Simulation summary

hydroxylated (001) surface of monoclinic HfO2 with 7.6 bridging OH groups per nm², Mo atom (bonded to 2 O and 2 Cl, and to O of the surface) of intact adsorbed MoO2Cl2, surface concentration Γ = 0.95 nm⁻² by r²SCAN ΔSCF on r²SCAN+rVV10 geometries (remark: not checked against measurements; less sure, as electrons probably drifted into a level that the hole pulls down; less sure for a transition metal in a compound) → ΔBE(Mo 3d5/2) vs. Mo bonded to 2 O and 2 Cl in MoO2Cl2(g) -1.70 eV, Mo 3d5/2 binding energy shift due to final-state effects (reference: Mo attached to 2 O and 2 Cl in an isolated MoO2Cl2 molecule) -1.74 eV